Calculated properties

r2SCAN run on Mo2 N3 Nb1 (space group #182) (remark: doubtful) finished: E_mix (ref. MoN and NbN, both P63/mmc) = -11.53 meV per atom